* (011)-oriented Sr2HfS4 surface (P21/c): r²SCAN+rVV10 surface formation energy 0.66 J/m2
* Bi2WO7 (Cm): r²SCAN+rVV10 total magnetic moment per atom 0.00 μ_B/atom
* CSb3 (P321): r²SCAN+rVV10 theoretical density 6.18 g cm⁻³, signed distance to the hull of all other phases (positive above) 7 meV/atom, cohesive energy per atom 4.02 eV per atom, total density of states (TDOS) at EF 0.06 per eV per atom
* V2Pd4Au3 (Immm), double counting: fixed, bands: pbesol, kelvin: 600: PBEsol+DMFT at 600 K with a fixed double counting, paramagnetic PM-state E_gap (DMFT) 0.0 eV, DMFT quasiparticle mass enhancement m*/mb 1.73, DMFT Sommerfeld coefficient Cel/T per formula unit 28.1 mJ/(mol K²), largest PM-state long-lived site magnetic moment along one axis calculated with DMFT 1.11 μ_B, largest single-axis instantaneous local moment from dynamical mean-field theory 2.27 μ_B